Crystal	System	Method	Remark	0 K thermochemical threshold energy [eV]
Br-atom loss on electron ionization of gaseous WOBr3 (products: WOBr2⁺ + Br + 2 e⁻)	-	ωB97M-V//ωB97X-D3(BJ)	not checked against measurements	11.67
electron-attachment-induced cleavage of vapor-phase GeH3Cl into neutral GeH2Cl and the atomic hydrogen anion	-	PBE0-D3(BJ)//ωB97X-D3(BJ)	not checked against measurements	2.79
electron-attachment-induced NH2 loss from gas-phase GeCl(NH2) giving GeCl⁻	-	ωB97M-V//ωB97X-D3(BJ)	not checked against measurements	2.53
gas-phase dissociative electron attachment e⁻ + SiH3(CH2tBu) → SiH2(CH2tBu) + H⁻	-	ωB97M-V//ωB97X-D3(BJ)	not checked against measurements	3.18
F-atom loss on electron ionization of gaseous TiOF2 (products: TiOF⁺ + F + 2 e⁻)	-	PBE0-D3(BJ)//ωB97X-D3(BJ)	not checked against measurements	14.08
gas-phase dissociative ionization e⁻ + SnMe3(OPh) → SnMe3⁺ + OPh + 2 e⁻	-	ωB97M-V//ωB97X-D3(BJ)	not checked against measurements	9.25
gas-phase dissociative electron attachment e⁻ + SnMeEt → SnEt + CH3⁻	-	ωB97M-V//ωB97X-D3(BJ)	not checked against measurements	2.33
Cl-atom loss on electron ionization of gaseous ZnCl(OH) (products: Zn(OH)⁺ + Cl + 2 e⁻)	-	PBE0-D3(BJ)//ωB97X-D3(BJ)	not checked against measurements	13.14
the gas-phase dissociative electron attachment e⁻ + SiO → Si + O⁻	-	B2GP-PLYP-D3(BJ)//ωB97X-D3(BJ)	not checked against measurements	6.73
gas-phase ion-pair formation e⁻ + Cu(acac)(OH2) → Cu(acac)⁻ + H2O⁺ + e⁻	acac: acetylacetonato	PBE0-D3(BJ)//ωB97X-D3(BJ)	not checked against measurements	12.66
gas-phase dissociative ionization e⁻ + PCl2(OSiMe3) → PCl(OSiMe3)⁺ + Cl + 2 e⁻	-	B2GP-PLYP-D3(BJ)//ωB97X-D3(BJ)	not checked against measurements	10.52
gas-phase dissociative electron attachment e⁻ + W(OMe)3 → W(OMe)2 + OCH3⁻	-	PBE0-D3(BJ)//ωB97X-D3(BJ)	not checked against measurements; a ground state's spin is unsure	2.18
gas-phase dissociative ionization e⁻ + Ti(MeCp)Br3 → Ti(MeCp)Br2 + Br⁺ + 2 e⁻	-	ωB97M-V//ωB97X-D3(BJ)	not checked against measurements; far from the other functionals	14.39
gas-phase dissociative electron attachment e⁻ + GaMe(SiMe3) → Ga(SiMe3)⁻ + CH3	-	r²SCAN-D4//ωB97X-D3(BJ)	not checked against measurements	1.19
the gas-phase dissociative electron attachment e⁻ + AlCl(AsH3) → AlCl⁻ + AsH3	-	PBE0-D3(BJ)//ωB97X-D3(BJ)	not checked against measurements	-0.13
gas-phase dissociative ionization e⁻ + MoCl4(PMe3)2 → MoCl4(PMe3) + PMe3⁺ + 2 e⁻	-	r²SCAN-D4//ωB97X-D3(BJ)	not checked against measurements	8.81
gas-phase dissociative electron attachment e⁻ + MeN=CH2 → CH3NCH⁻ + H	parent molecule: N-methylmethanimine	ωB97M-V//ωB97X-D3(BJ)	not checked against measurements	3.53
the gas-phase dissociative electron attachment e⁻ + Cu(OMe)2 → Cu(OMe)⁻ + OCH3	-	CCSD(T)//ωB97X-D3(BJ)	not checked against measurements	1.52
gas-phase dissociative electron attachment e⁻ + IrCp(C2H4)2 → Ir(C2H4)2⁻ + Cp	-	PBE0-D3(BJ)//ωB97X-D3(BJ)	not checked against measurements	2.95
the gas-phase ion-pair formation e⁻ + IrI(CO) → Ir(CO)⁺ + I⁻ + e⁻	-	PBE0-D3(BJ)//ωB97X-D3(BJ)	not checked against measurements; a ground state's spin is unsure	8.04
dissociative attachment process e + GeHI → H + GeI⁻ in the gas phase	-	CCSD(T)//ωB97X-D3(BJ)	not checked against measurements	1.22
CO⁺ + Mn(CO) + 2e⁻ fragmentation channel of gas-phase Mn(CO)2 under electron impact	-	CCSD(T)//ωB97X-D3(BJ)	not checked against measurements; some of this molecule's thresholds have a large triples correction; spin-contaminated; a ligand is only loosely held, with no true bond	14.19
gas-phase dissociative electron attachment e⁻ + Mo(NtBu)2H → Mo(NtBu)H⁻ + NtBu	-	r²SCAN-D4//ωB97X-D3(BJ)	not checked against measurements; a ground state's spin is unsure	4.17
dissociative electron attachment to gas-phase CI yielding I⁻ and C	-	PBE0-D3(BJ)//ωB97X-D3(BJ)	not checked against measurements	-0.10